According to HSE06+BSE, Ca<sub>4</sub>O<sub>3</sub>F<sub>2</sub> in C2/m has a binding energy E<sub>b</sub> of the lowest-energy direct exciton of 0.686 eV, a first bright exciton energy E<sub>X</sub> of 4.959 eV and a 589 nm refractive index with excitonic contributions included of 1.779. According to HSE06+BSE, Ba2MgS2Br2 in I4/mmm (+1% biaxial strain in the (100) plane) has a binding energy E<sub>b</sub> of the lowest-energy direct exciton of 0.506 eV and a 589 nm refractive index with excitonic contributions included of 2.175. At the HSE06+BSE level, Ba<sub>2</sub>YSbO<sub>6</sub> in R-3 shows a binding energy E<sub>b</sub> of the lowest-energy direct exciton of 0.722 eV and a 589 nm refractive index with excitonic contributions included of 2.036. At the G0W0+BSE level, KAsF<sub>4</sub> in C2 (-0.75% equibiaxial strain in (001)) shows a binding energy E<sub>b</sub> of the lowest-energy direct exciton of 2.212 eV, a first bright exciton energy E<sub>X</sub> of 6.352 eV and a 589 nm refractive index with excitonic contributions included of 1.511. According to HSE06+BSE, BaZrP2O8 in P-3m1 has a binding energy E<sub>b</sub> of the lowest-energy direct exciton of 1.300 eV, a first bright exciton energy E<sub>X</sub> of 4.899 eV and a 589 nm refractive index with excitonic contributions included of 1.763. According to HSE06+BSE, Tl<sub>2</sub>O<sub>6</sub>BrCl in R3m has a binding energy E<sub>b</sub> of the lowest-energy direct exciton of 1.433 eV, a first bright exciton energy E<sub>X</sub> of 4.530 eV and a 589 nm refractive index with excitonic contributions included of 2.076. According to HSE06+BSE, r-boron nitride in R3m (external pressure of 1.5 GPa) has a binding energy E<sub>b</sub> of the lowest-energy direct exciton of 0.789 eV, a first bright exciton energy E<sub>X</sub> of 5.250 eV and a 589 nm refractive index with excitonic contributions included of 2.228. As measured, BN (cubic (zincblende), F-43m) at ambient pressure has a refractive index of 2.117 (at 589 nm, 300 K). As measured, BN (hBN, P63/mmc) at ambient pressure has an exciton binding energy of 149 meV, or 0.149 eV (single crystal, optical absorption and cathodoluminescence). At the HSE06+BSE level, RaInO<sub>6</sub>I in P312 (at the lattice parameters of RaAlO<sub>6</sub>I) shows a binding energy E<sub>b</sub> of the lowest-energy direct exciton of 1.200 eV and a 589 nm refractive index with excitonic contributions included of 1.856. According to HSE06+BSE, Li<sub>7</sub>TaO<sub>6</sub> in R3 (-2.4% equibiaxial strain in (0001)) has a binding energy E<sub>b</sub> of the lowest-energy direct exciton of 1.914 eV, a first bright exciton energy E<sub>X</sub> of 4.361 eV and a 589 nm refractive index with excitonic contributions included of 2.001. At the G0W0+BSE level, ScAlN<sub>2</sub> in P3m1 (under uniaxial strain of -1.5% in the [11-20] direction) shows a binding energy E<sub>b</sub> of the lowest-energy direct exciton of 0.314 eV, a first bright exciton energy E<sub>X</sub> of 4.143 eV and a 589 nm refractive index with excitonic contributions included of 2.508. At the G0W0+BSE level, LiFeF<sub>6</sub> in R-3 (+1.8% shear, axes [0001] and [11-20]) shows a binding energy E<sub>b</sub> of the lowest-energy direct exciton of 3.712 eV and a first bright exciton energy E<sub>X</sub> of 3.744 eV. According to G0W0+BSE, ZnHOF in R3m (started as R3m) has a binding energy E<sub>b</sub> of the lowest-energy direct exciton of 0.721 eV, a first bright exciton energy E<sub>X</sub> of 5.470 eV and a 589 nm refractive index with excitonic contributions included of 1.606.